Relaxed structures from a DFT study of the reaction Ta(CH3)3Cl2* + H* → Ta(CH3)3Cl* + HCl* on Al-terminated Al3Ta(110) precovered with 17.2 H per nm²

They can include metastable forms and reference structures, such as a clean host or a free molecule. Learned potentials proposed many of the starting structures, and made any amorphous part.

A slab (Al66H24Ta18), relaxed in rev-vdW-DF2 with the first 48 atoms held:
108
Lattice="10.8783 0 0 -2.7196 12.8247 0 0 0 27.5" pbc="T T F"
Al 1.36 2.138 6
Al 4.079 2.138 6
Al 6.799 2.138 6
Al 9.518 2.138 6
Al -1.36 6.412 6
Al 1.36 6.412 6
Al 4.079 6.412 6
Al 6.799 6.412 6
Al -1.36 10.687 6
Al 1.36 10.687 6
Al 4.079 10.687 6
Al 6.799 10.687 6
Al 0 0 7.36
Ta 2.72 0 7.36
Al 5.439 0 7.36
Ta 8.159 0 7.36
Ta 0 4.275 7.36
Al 2.72 4.275 7.36
Ta 5.439 4.275 7.36
Al 8.159 4.275 7.36
Al 0 8.55 7.36
Ta 2.72 8.55 7.36
Al 5.439 8.55 7.36
Ta 8.159 8.55 7.36
Al 1.36 2.138 8.72
Al 4.079 2.138 8.72
Al 6.799 2.138 8.72
Al 9.518 2.138 8.72
Al -1.36 6.412 8.72
Al 1.36 6.412 8.72
Al 4.079 6.412 8.72
Al 6.799 6.412 8.72
Al -1.36 10.687 8.72
Al 1.36 10.687 8.72
Al 4.079 10.687 8.72
Al 6.799 10.687 8.72
Ta 0 0 10.079
Al 2.72 0 10.079
Ta 5.439 0 10.079
Al 8.159 0 10.079
Al 0 4.275 10.079
Ta 2.72 4.275 10.079
Al 5.439 4.275 10.079
Ta 8.159 4.275 10.079
Ta 0 8.55 10.079
Al 2.72 8.55 10.079
Ta 5.439 8.55 10.079
Al 8.159 8.55 10.079
Al 1.299 2.135 11.431
Al 6.812 2.136 11.446
Al 4.122 2.152 11.386
Al -1.312 6.392 11.4
Al 6.785 6.433 11.384
Al -1.353 10.679 11.43
Al 4.101 10.68 11.409
Al 9.514 2.125 11.457
Al 1.375 6.436 11.467
Al 4.086 6.429 11.475
Al 1.386 10.692 11.452
Al 6.796 10.687 11.454
Al 2.745 4.334 12.743
Ta 2.773 0.011 12.826
Ta 8.193 0.024 12.77
H 2.833 1.823 12.81
Al 8.217 4.195 12.799
Ta 8.157 8.472 12.837
Al 5.451 8.61 12.785
Al -2.672 12.773 12.83
Ta 0.05 4.233 12.915
Al -0.044 8.587 12.894
Ta 2.723 8.558 12.856
Al 2.79 12.707 12.932
Ta 5.489 4.348 12.981
H 8.1 6.672 13.076
H 4.434 2.928 13.409
H 4.212 0.725 13.791
H 1.339 9.049 14.073
Al 4.127 10.684 14.105
Al 6.921 2.066 14.188
H 6.749 5.055 14.187
Al 1.406 6.35 14.199
Al 4.077 6.553 14.202
Al -1.419 10.731 14.154
Al 6.851 10.796 14.204
Al 9.617 1.872 14.273
Al 1.514 2.095 14.283
Al -1.239 6.399 14.252
H 10.059 3.583 14.399
Al 6.849 6.807 14.517
Al 1.363 10.853 14.463
H 2.29 0.457 14.565
H 0.634 4.685 14.597
H 4.733 4.787 14.615
H 3.152 8.159 14.599
H 5.693 12.811 14.587
H 7.874 8.363 14.668
H 8.297 2.493 15.29
H 3.02 2.631 15.315
H 2.779 5.933 15.26
H 0.151 6.894 15.324
H 5.485 10.299 15.251
H 0.173 1.608 15.375
Al 4.692 3.126 15.437
H 8.334 6.113 15.39
H 5.804 1.733 15.493
H 5.447 6.97 15.484
H 1.367 10.716 16.064
H 4.872 3.706 16.909
